crystal & space group & method & elastic stiffness c44 [GPa] & Poisson's ratio (Voigt–Reuss–Hill average) & empirically estimated Vickers hardness [GPa] & isotropic aggregate VP [km s⁻¹] & aggregate shear-wave velocity VS [km s⁻¹] & elastic-constant Debye temperature TD [K] \\
\hline
ordered InP₀.₅As₀.₅ & P3m1, no. 156 & PET-OMAD-S+D3(BJ) (machine-learned potential) & 23.37 & 0.315 & 4.072 & 4.320 & 2.243 & 252.3 \\